First-principles data

crystal & space group & functional & result \\
\hline
Eu5Ru2O12 & C2/m & DFT (r2SCAN) & average phonon frequency ⟨ω⟩ 314 cm⁻¹; first-moment Debye temperature 603 K; maximum phonon gap width Δω_max 8 cm⁻¹; energy of zero-point lattice vibrations 58.4 meV per atom; mass-specific isochoric heat capacity at 298 K 0.332 J/(g K) \\
zircon-type EuCrO4 & - & DFT (r2SCAN) & Eu-projected ⟨ωph⟩ 110 cm⁻¹; Cr-projected ⟨ωph⟩ 430 cm⁻¹; O-projected ⟨ωph⟩ 403 cm⁻¹ \\